cubic La3NaGeS3 in I4132 was studied in DFT-r2SCAN, where its net moment equals 0.00 μB/atom.
rhombohedral TaSnS2 in R-3m was studied in DFT-PBEsol, where its energy of formation equals -0.88 eV/atom.